Computed values

Q: What does B1WC give for triclinic MgMn$_{2}$P$_{2}$O$_{8}$F$_{2}$ [P1, #1]?
A: The theoretical widest gap near the Fermi level is 2.813 eV, the theoretical gap between filled and empty levels is 2.813 eV and the largest spin moment on one atom is 3.739 μB.